Computed values

Compound & Symmetry & Method & Result \\
\hline
MnRh$_2$Zr$_3$ & No. 65 & r2SCAN meta-GGA & resistivity–mean free path product along the worst axis 12.7 ×10⁻¹⁶ Ω m²; spin polarisation of the current 38 % \\
La$_6$Pt$_{13}$Zn$_4$ & No. 229 & r2SCAN meta-GGA & average partial charge on lanthanum by Bader partitioning 1.62 e; average partial charge on platinum by Bader partitioning -0.87 e; average partial charge on zinc by Bader partitioning 0.41 e \\